Calculated properties

SevenNet-0 (machine-learned potential) gives tetragonal MnSnGe [No. 129] (remark: not the ground state) a formation energy of 0.02 eV per atom. PBE predicts that the (11-20) face of rhombohedral RbYS2 [No. 166] (8.2 Å film) has an EA of 1.98 eV. AM05 gives AlB3P4 [P-43m] an energy of mixing ΔE_mix (reference states: BP and AlP, both in space group F-43m) of 247.9 meV/atom. PET-OMat-S (machine-learned potential) gives AuAg3 [P63/mmc] a V/N of 17.9 A^3/atom. HSE06+D3(BJ)-ATM predicts that the (110) face of chalcopyrite AgGaS2 (8.2 Å film) has an EA of 3.97 eV. PBE gives a 2D slab of Ge2PBr (under +2% of biaxial strain in its plane) a valence band maximum below the vacuum level of 5.73 eV. PBEsol predicts that the (11-20) face of hexagonal ZrMoN2 [No. 187] (8.8 Å film) has a density of states within about 0.2 eV of the Fermi energy of 0.502 states/eV per atom. r²SCAN gives the (010) face of hexagonal ordered TiSi0.5Ge0.5 [No. 187] (3.5 Å film) (remark: doubtful: it includes the strain energy of another functional's geometry) a specific surface energy of 1.51 J m-2. rev-vdW-DF2 gives a 2D slab of rhombohedral SnSb2Te4 [No. 166] (1 layer) an EA of 4.45 eV. PBEsol gives orthorhombic Hf2CSi [No. 31] a V/N of 15.4 A^3/atom. TPSS predicts that a neutral Se vacancy in Na2SeO4 [Fddd] (28-atom cell, from the pure elements) (remark: doubtful: it includes the strain energy of another functional's geometry) has a ΔEf of 9.91 eV. PBEsol predicts that a neutral yttrium-on-scandium antisite (Y_{Sc}) in trigonal YSc2N3 [No. 164] (24-atom cell) has an average outward displacement of the defect's nearest neighbors of 0.057 Å and a maximum change in position of a host atom of 0.061 Å.